DFT results

Compound, Space group, Method, Density of states within about 0.2 eV of the Fermi level [states/eV per atom]
tetragonal La2Pd2Sn, P4/mbm, r2SCAN, 0.599
Ti5Ru4Cu, P4/m, HSE06, 0.455